First-principles data

When a neutral Sn-on-Se antisite (next to 3 Pt) in SnPtSe4 [P-3m1] (24-atom cell) is calculated with r2SCAN+D3(BJ), the mean density of states in a window of roughly ±0.4 eV centred on E_F is 0.261 states/eV per atom.